Computed values

| Formula | Space group | Functional | Result |
|---|---|---|---|
| Cu3NbSe3Te | No. 160 | AM05+U | computed band gap 1.31 eV |
| Ag3CuCl4 | No. 121 | HSE06 | volume 25.6 Å³ per atom |
| V2SiSb3 | P-4m2 | MS2 | density of states within about 0.2 eV of the Fermi level 0.433 states/eV per atom |
| Sc4Pd3PtZn2 | Cm | HISS | volume 18.1 Å³ per atom |